We ran LAK on r2SCAN geometries on a Ga atom (bonded to 5 O; 3.37 Å from the defect) at interstitial H (charge -1; as a hydroxyl; nearest metals Ga at 2.4 Å, Ga at 2.5 Å, Ga at 2.8 Å, Ga at 3.0 Å and Ga at 3.0 Å) in a-Ga2O3 (remark: such values missed their lab check; a learned potential made the glass; metals trap two of the electrons; includes a lasting rearrangement of the glass; the sign means little, as η is near 1) and found that its quadrupole coupling C_Q of ⁷¹Ga is -19.4 MHz.